Computed values

1. gas-phase reaction NiCl2 → NiCl + Cl: RPBE//PBE0-D3(BJ) reaction enthalpy at 298 K 360.1 kJ/mol